DFT results

| crystal | space group | method | result |
|---|---|---|---|
| hexagonal Mo3Rh2Ni | P-6m2 | PET-OMat-S (machine-learned potential) | frequency of the lowest Γ-point optical mode (negative values denote imaginary frequencies) 69.11 1/cm |
| orthorhombic La2NiSn | Pnma | optB88-vdW | electronic density of states near the Fermi level (within about 0.4 eV) 0.821 states/eV per atom |